DFT results

Formula, Case, Method, Remark, Result
H-saturated Si(001)-(2×1) surface, "reaction CH3(g) + H* → CH4(g) (abstraction by a radical) at a surface Ge atom next to Si, 2.36 nm² cell", transition-state theory on HSE06-D3(BJ)//r2SCAN+rVV10 with a ωB97M-V cluster correction, r2SCAN+rVV10 missed its lab check on barriers, decadic logarithm of the rate of passage over the barrier (s⁻¹ per empty site) starting from gas at 1 Torr and 400 °C 4.1; decadic logarithm of the rate of passage over the barrier (s⁻¹ per empty site) starting from gas at 1 Torr and 600 °C 4.3; decadic logarithm of the rate of passage over the barrier (s⁻¹ per empty site) starting from gas at 1 Torr and 800 °C 4.4; decadic logarithm of the rate of passage over the barrier (s⁻¹ per empty site) starting from gas at 1 Torr and 1000 °C 4.5
low-cristobalite SiO₂(101) carrying 4.9 single (Q³) SiOH groups per 100 Å², "reaction O-H* + SiMe2Cl2 → O-SiMe2Cl* + HCl (first ligand exchange), 1.63 nm² cell", transition-state theory on RPBE//r2SCAN+rVV10, r2SCAN+rVV10 missed its lab check on barriers, decadic logarithm of the rate of passage over the barrier (s⁻¹ per empty site) starting from gas at 1 Torr and 100 °C -17.8; decadic logarithm of the rate of passage over the barrier (s⁻¹ per empty site) starting from gas at 1 Torr and 200 °C -14.0; decadic logarithm of the rate of passage over the barrier (s⁻¹ per empty site) starting from gas at 1 Torr and 300 °C -11.5; decadic logarithm of the rate of passage over the barrier (s⁻¹ per empty site) starting from gas at 1 Torr and 400 °C -9.7
"germanium (100)-(2×1) surface passivated with one SH and one H per dimer, SH groups in a line on one side of the dimer row", "reaction S-H* + InMe3 → S-InMe2* + CH4 (first ligand exchange), 1.28 nm² cell", transition-state theory on HSE06-D3(BJ)//r2SCAN+rVV10, r2SCAN+rVV10 missed its lab check on barriers, "decadic logarithm of the rate per available site in 1/s, from the gas phase over the barrier, at 1 Torr and 100 °C 1.0; decadic logarithm of the rate per available site in 1/s, from the gas phase over the barrier, at 1 Torr and 200 °C 0.6; decadic logarithm of the rate per available site in 1/s, from the gas phase over the barrier, at 1 Torr and 300 °C 0.4; decadic logarithm of the rate per available site in 1/s, from the gas phase over the barrier, at 1 Torr and 400 °C 0.3; log k (base 10, s⁻¹) referenced to the adsorbed state, T = 100 °C 4.3; log k (base 10, s⁻¹) referenced to the adsorbed state, T = 200 °C 6.1"
(111)-oriented silicon in which every top surface atom carries one Br atom, "etch step (*Si)3SiBr + NH3(g) → (*Si)3Si(NH2) + HBr(g) (NH3 replacing Br), 1.15 nm² cell", transition-state theory on RPBE//r2SCAN+rVV10, r2SCAN+rVV10 missed its lab check on barriers, log base 10 of the number of barrier crossings per second per open site from the gas at 25 °C and 1 Torr -37.1; log base 10 of the number of barrier crossings per second per open site from the gas at 250 °C and 1 Torr -20.6; log base 10 of the number of barrier crossings per second per open site from the gas at 600 °C and 1 Torr -11.8
diamond(100)-(2×1) surface whose dimer atoms each carry one F, "etch step H(g) → H (on its neighbour C), with the surface's C-C parted (the first reaction of H• near the C-C back bond of (*C)2(*CF)CF), 1.01 nm² cell", transition-state theory on rev-vdW-DF2//r2SCAN+rVV10, r2SCAN+rVV10 missed its lab check on barriers; a higher saddle may lie on the way; another bond may react more easily; semilocal DFT tends to lower or remove radicals' barriers, "log10 of the rate in s⁻¹ at which a free site reacts over the barrier with the gas at 1 Torr, 25 °C -19.3; log10 of the rate in s⁻¹ at which a free site reacts over the barrier with the gas at 1 Torr, 250 °C -9.0; log10 of the rate in s⁻¹ at which a free site reacts over the barrier with the gas at 1 Torr, 600 °C -3.6"
β-Si3N4(0001) with 6.0 NH2 and 6.0 NH per nm², "reaction N-H* + ZnMe2 → N-ZnMe* + CH4 (first ligand exchange), 1.50 nm² cell", transition-state theory on rev-vdW-DF2//r2SCAN+rVV10, r2SCAN+rVV10 missed its lab check on barriers, decadic logarithm of the rate of passage over the barrier (s⁻¹ per empty site) starting from gas at 1 Torr and 100 °C -10.3; decadic logarithm of the rate of passage over the barrier (s⁻¹ per empty site) starting from gas at 1 Torr and 200 °C -7.9; decadic logarithm of the rate of passage over the barrier (s⁻¹ per empty site) starting from gas at 1 Torr and 300 °C -6.3; decadic logarithm of the rate of passage over the barrier (s⁻¹ per empty site) starting from gas at 1 Torr and 400 °C -5.2; decadic logarithm of the unimolecular rate constant (s⁻¹) for reaction of the adsorbed complex at 100 °C -4.0; decadic logarithm of the unimolecular rate constant (s⁻¹) for reaction of the adsorbed complex at 200 °C -0.6
bare β-Mo2N(001), "etch step CF4(g) → CF3 (on 3 Mo) + F (on 1 Mo) (CF4 breaking its C-F bond), 1.44 nm² cell", transition-state theory on RPBE//r2SCAN+rVV10, "not checked against measurements; its electronic state is in doubt; r2SCAN+rVV10's magnetism here may be an artefact; the surface is metastable, as it has a lower form", "log10 of the rate in s⁻¹ at which a free site reacts over the barrier with the gas at 1 Torr, 25 °C -17.5; log10 of the rate in s⁻¹ at which a free site reacts over the barrier with the gas at 1 Torr, 250 °C -8.5; log10 of the rate in s⁻¹ at which a free site reacts over the barrier with the gas at 1 Torr, 600 °C -3.5"
"unpassivated, adsorbate-free Ge(001) surface, 2×1", "reaction H2O(g) → OH* + H* (dissociative adsorption; OH goes to the Sn atom and H to the Ge atom) at neighbouring atoms of two dimers in one row (bare Ge and bare Sn), 2.56 nm² cell", transition-state theory on r2SCAN+rVV10, this method missed its lab check on barriers, "decadic logarithm of the rate per available site in 1/s, from the gas phase over the barrier, at 1 Torr and 300 °C 0.9; decadic logarithm of the rate per available site in 1/s, from the gas phase over the barrier, at 1 Torr and 400 °C 1.1; decadic logarithm of the rate per available site in 1/s, from the gas phase over the barrier, at 1 Torr and 500 °C 1.2; log k (base 10, s⁻¹) referenced to the adsorbed state, T = 300 °C 5.4; log k (base 10, s⁻¹) referenced to the adsorbed state, T = 400 °C 6.4; log k (base 10, s⁻¹) referenced to the adsorbed state, T = 500 °C 7.1"